| compound | symmetry | case | theory | remark | ¹⁷⁷Hf isotropic hyperfine parameter a_iso [MHz] | ¹⁷⁷Hf anisotropic hyperfine parameter b (A∥ = a + 2b) [MHz] |
|---|---|---|---|---|---|---|
| monoclinic HfO2 | P21/c | Mn on Hf's site, charge 0, spin 3/2, about C1 symmetry, nucleus: Hf with 7 O at 2.05 to 2.27 Å, 3.29 Å from the atom with the most spin | HSE06 | hardly checked against measurements for such a metal; the isotropic part lacks core polarization | 4.62 | 0.32 |